Ta5B2P [Fmmm]
functional: r²SCAN+rVV10
electronic DOS in a window of about ±0.4 eV centered on the Fermi energy: 0.195 states/eV per atom